DFT results

According to LDA, Mg replacing Si (Mg_Si) (site 1 of 6) in ordered Si0.5Sn0.5 (P3m1) (16.7% Mg substitution) has a density of states within about 0.4 eV of the Fermi level of 0.199 states/eV per atom.
At the PBE level, C8Ta7Ti (Pmmm) shows a density of states within about 0.4 eV of the Fermi level of 0.311 states/eV per atom.
According to PBE, B20 AlPt (P213) (remark: doubtful) has a density of states within about 0.4 eV of the Fermi level of 0.172 states/eV per atom.
According to PBEsol, HfO4V (P21/c) has a density of states within about 0.4 eV of the Fermi level of 0.419 states/eV per atom, a spin polarisation near the Fermi level of 95.49 % and a largest spin moment on one atom of 0.783 μB.
At the PBEsol level, a neutral W-on-Mo antisite defect (W_Mo) in ordered Mo0.5W0.5N (P-6m2) (supercell of 32 atoms) shows a density of states within about 0.4 eV of the Fermi level of 0.519 states/eV per atom.
At the r2SCAN level, Co3NiSi4 (R3) shows a density of states within about 0.4 eV of the Fermi level of 0.335 states/eV per atom.
According to PBEsol, a neutral Au vacancy in LiAu2 (P-3m1) (under +1.2% of biaxial strain in the (0001) plane ({111} on the underlying cubic axes), 27-atom cell) (remark: doubtful) has a density of states within about 0.4 eV of the Fermi level of 0.234 states/eV per atom.
At the LDA level, Ge replacing Ga (Ge_Ga) (6-fold site) in Ga3Te4 (I41/amd) (1/12 substitution) shows a density of states within about 0.4 eV of the Fermi level of 0.294 states/eV per atom.
According to r2SCAN+rVV10, a neutral Ti vacancy in Hf2Ti2C3N (R-3m) (32-atom cell) (remark: doubtful) has a density of states within about 0.4 eV of the Fermi level of 0.248 states/eV per atom.
According to WC, CoGe2Mn (P6/mmm) has a density of states within about 0.4 eV of the Fermi level of 0.672 states/eV per atom, a spin polarisation near the Fermi level of 13.37 % and a largest spin moment on one atom of 1.699 μB.
According to LDA, Hf replacing Zr (Hf_Zr) in zirconium carbosulfide MAX phase (1/16 substitution) has a density of states within about 0.4 eV of the Fermi level of 0.230 states/eV per atom.
According to PBEsol, vanadium replacing Ta in NbP3TaW (P3m1) (1/4 substitution) has a density of states within about 0.4 eV of the Fermi level of 0.360 states/eV per atom.